Task: estimate the MACE-MPA-0 (machine-learned potential) result for L12 LaSn3 (Pm-3m).
Answer: softest optical mode frequency at q = 0 (negative if unstable) 33.75 cm^-1

Q: What does r2SCAN+D3(BJ) give for Ti3ZrS8 (R-3m, #166)?
A: The E_form is -1.62 eV per atom.

Q: What does WC give for TaAg2LiSe4 (P-42m, #111)?
A: The volume per atom is 29.2 A^3/atom.

Q: What does LDA give for VCoGe (P-43m) (remark: doubtful: it includes the strain energy of another functional's geometry)?
A: The total-energy difference E − E(ordered F-43m) is 295.9 meV atom⁻¹.

Q: What does HSE12+SOC give for ZnPtVLi (F-43m, #216)?
A: The volume per atom is 13.2 A^3/atom.

Task: estimate the LDA result for PtNiCo2W2Ti2 (Cmmm, #65).
Answer: N(E) within ~0.2 eV of EF 0.961 states/eV per atom

Q: What does r2SCAN give for ZnMgCu7Ca3 (R-3m, #166) (R-3m-ordered, unlike-pair fraction 0%)?
A: The mass per unit volume is 5.358 g/cm^3, the average nearest-neighbor distance is 2.670 Å, the length of lattice vector a is 5.293 Å and the length of lattice vector c is 50.19 Å.

Task: estimate the PBEsol result for Zr2VNi3 (R-3m).
Answer: volume per atom 14.2 A^3/atom

When IrSr2O4 (I41/acd) is measured, the ordered moment is 0.3 μB (for Ir).
Task: estimate the LDA result for IrSr2O4 (I4/mmm, #139).
Answer: N(E) within ~0.2 eV of EF 0.498 states/eV per atom and maximum site-projected spin moment 0.000 μB

Q: What does LDA give for fluorite-type NiSi2?
A: The softest optical mode frequency at q = 0 (negative if unstable) is 314.1 cm^-1.

Task: estimate the r2SCAN result for AgSc4AlSe8 (P-42m) (-2.4% uniaxial strain along [100]).
Answer: CBM effective mass 2.95 m₀

Task: estimate the HSE06 result for YAlO2S (P4mm) (-2.4% biaxial strain in the (001) plane).
Answer: lattice strain Δd/d0 of the (001) planes 1.657 %

Q: What does GW (G0W0 from r2SCAN) give for Mg3ZnPb2S4Se2 (P1)?
A: The calculated band gap Eg is 2.75 eV.

Task: estimate the HISS result for Mn2B3 (P63/mmc, #194).
Answer: B0 344 GPa

Q: What does MS-B86bl give for L12 SnNi3 (Pm-3m, #221) (+1.2% axial strain in the [001] direction) (remark: doubtful: the average over energy may be far from the value at the Fermi level itself, and can even change the other way)?
A: The N(E) within ~0.2 eV of EF is 0.668 states/eV per atom.

Q: What does PBEsol give for In3GaAsSb3 (R3m) (+1.6% biaxial strain in the (10-10) plane)?
A: The length of lattice vector a is 4.442 Å, the length of lattice vector c is 44.51 Å, the mass per unit volume is 5.520 g/cm^3, the average nearest-neighbor distance is 2.705 Å, the shortest As nearest-neighbour distance is 2.659 Å and the maximum first-shell bond length around arsenic is 2.718 Å.